Simulation summary

| Crystal | Symmetry | Method | Remark | Formation energy [eV per atom] |
|---|---|---|---|---|
| BaPbZrHfO6 | P4mm | SevenNet-0 (machine-learned potential) | - | -2.92 |
| trigonal Sn2Ge5C | P3m1 | GGA-PBEsol | - | 0.48 |
| rhombohedral ordered Ge2.5Si0.5N4 | R-3m | PET-OMat-S+D3(BJ) (machine-learned potential) | - | -0.32 |
| tetragonal Fe3PtPd4 | P4/mmm | MACE-MPA-0 (machine-learned potential) | - | -0.09 |
| orthorhombic Ti2NbCN2 | Amm2 | r²SCAN+rVV10 | doubtful: it includes the strain energy of another functional's geometry | -1.55 |
| monoclinic SnPb4SSe4 | C2/m | PET-OMat-S (machine-learned potential) | - | -0.54 |
| orthorhombic Fe3Co4PtNi4 | Pmm2 | GGA-PBEsol | - | -0.07 |
| cubic ZrSe2 | Fm-3m | r²SCAN+D3(BJ) | - | -1.24 |
| trigonal NbTi2Mo3N6 | P3m1 | SevenNet-l3i5 (machine-learned potential) | - | -0.79 |
| cubic ordered Ba0.5Sr0.5HfO3 | Fm-3m | GGA-PBE | - | -3.34 |
| cubic ZnSc2O4 | Fd-3m | LDA | doubtful: it includes the strain energy of another functional's geometry | -3.25 |
| Mg2SnO4 | P-3m1 | GGA-PBEsol | - | -2.14 |
| trigonal Ge2Al2S5 | P-3m1 | LDA | doubtful: it includes the strain energy of another functional's geometry | -0.75 |
| cubic CsRbZrI6 | F-43m | r²SCAN | doubtful: it includes the strain energy of another functional's geometry | -1.61 |
| AuBi3 | P4/mmm | r²SCAN | - | 0.15 |
| In3GaO6 | R3 | MACE-MPA-0+D3(BJ) (machine-learned potential) | - | -1.85 |